First-principles data

compound & space group & method & calculated Eg [eV] \\
\hline
cesium thallium barium bromide Cs2TlBaBr6 & P21/c & r²SCAN+rVV10 & 0.35 \\
indium sulfide In3S4 & Fd-3m & HSE06 & 0.00 \\